crystal & symmetry & case & functional & remark & defect formation enthalpy ΔH$_f$ [eV] \\
\hline
Cs$_{2}$TaBr$_{6}$ & Fm$\bar{3}$m & neutral Ta self-interstitial, 36-atom cell, from the pure elements & rev-vdW-DF2 & doubtful: it includes the strain energy of another functional's geometry & 3.05 \\
Zn$_4$AgAu$_3$ & R$\bar{3}$m & V$_\text{Au}$[0] center (14-fold site), 32-atom cell, from the pure elements & WC & doubtful: it includes the strain energy of another functional's geometry & 1.59 \\
Ta$_4$Ti$_3$SiC$_4$ & P3m1 & V$_\text{Ti}$[0] center (site 2 of 3), 48-atom cell, from the pure elements & DFT (r2SCAN) & - & 4.58 \\
VK$_2$FCl$_4$ & P4/mmm & v$_\text{K}$[0] center, 32-atom cell, from the pure elements & SOGGA & doubtful: it includes the strain energy of another functional's geometry & 3.27 \\
HCuOF & P2$_1$/c & V$_\text{F}$[0] center, 32-atom cell, from the pure elements & DFT (LDA) & doubtful: it includes the strain energy of another functional's geometry & 3.38 \\
Al$_2$Ir$_2$Mn$_2$VTa & P$\bar{4}$m2 & Mn$_\text{Ta}$[0] center, 32-atom cell, from the pure elements & DFT (LDA) & doubtful: it includes the strain energy of another functional's geometry & 1.69 \\
Ni$_5$Pd$_2$Fe & I4/mmm & V$_\text{Fe}$[0] center, 32-atom cell, from the pure elements & DFT-PBEsol & - & 2.32 \\
Ga9NAs8 & P31m & neutral Ga vacancy (site 3 of 4), 36-atom cell, from the pure elements & DFT (r2SCAN) & doubtful & 3.45 \\
NaHSe & Ama2 & V$_\text{Se}$[0] center, 24-atom cell, from the pure elements & hybrid DFT (HSE06) & doubtful: it includes the strain energy of another functional's geometry & 2.27 \\
ordered Sc$_{0.875}$Al$_{0.125}$N & P2/m & V$_\text{Sc}$[0] center (site 2 of 5), 32-atom cell, from the pure elements & DFT-PBEsol & doubtful & 9.84 \\
NaRb$_2$AsF$_6$ & Fm$\bar{3}$m & V$_\text{As}$[0] center, 40-atom cell, from the pure elements & hybrid DFT (HSE06) & doubtful: it includes the strain energy of another functional's geometry & 4.18 \\
CrMo$_3$Ta$_2$C$_6$ & P3m1 & V$_\text{Mo}$[0] center (site 2 of 3), 48-atom cell, from the pure elements & DFT (r2SCAN) & - & 5.85 \\
AlCuAg$_2$Se$_4$ & I$\bar{4}$ & Se$_\text{Ag}$[0] center (site 1 of 2), 32-atom cell, from the pure elements & DFT (r2SCAN) & - & 1.07 \\
AlNiHf$_4$ & I422 & Al$_\text{Ni}$[0] center, 24-atom cell, from the pure elements & MACE-MPA-0 (machine-learned potential) & - & 0.13 \\
Hf6Si2P & P31m & neutral Si-on-P antisite, 54-atom cell, from the pure elements & BEEF-vdW & doubtful: it includes the strain energy of another functional's geometry & 0.99 \\
Ag$_2$CaSrAs$_2$ & P$\bar{3}$m1 & Ag$_\text{As}$[0] center, 24-atom cell, from the pure elements & SevenNet-l3i5 (machine-learned potential) & - & 1.48 \\
IrMoTiZr & F$\bar{4}$3m & H$_\text{i}$[0] center, 32-atom cell, from the pure elements & PET-MAD-S 1.6 (machine-learned potential) & - & 0.04 \\
Hg$_3$Cs$_2$Ge$_2$S$_8$ & P$\bar{1}$ & V$_\text{Ge}$[0] center, 30-atom cell, from the pure elements & DFT (r2SCAN) & - & 2.90 \\
PtIrMg$_4$Si$_2$ & P$\bar{6}$m2 & V$_\text{Pt}$[0] center, 32-atom cell, from the pure elements & DFT (r2SCAN) & doubtful & 4.53 \\
AlPS$_4$ & C2/m & P$_\text{i}$[0] center, 48-atom cell, from the pure elements & vdW-DF2 & doubtful: it includes the strain energy of another functional's geometry & 2.96 \\
ZnPd$_6$Zr & P4/mmm & V$_\text{Pd}$[0] center (site 2 of 2), 32-atom cell, from the pure elements & hybrid DFT (HSE06) & doubtful: it includes the strain energy of another functional's geometry & 1.82 \\
Sn$_3$IrCa & I4mm & Sn$_\text{i}$[0] center, 25-atom cell, from the pure elements & DFT (r2SCAN) & - & 1.17 \\
Zn6SSe2Te3 & Pm & neutral Zn vacancy (site 3 of 6), 24-atom cell, from the pure elements & DFT (r2SCAN) & doubtful: it includes the strain energy of another functional's geometry & 2.55 \\
Cu$_2$PdSc$_8$ & C2/m & Cu$_\text{Sc}$[0] center (site 1 of 4), 33-atom cell, from the pure elements & hybrid DFT (HSE06) & doubtful: it includes the strain energy of another functional's geometry & 0.09 \\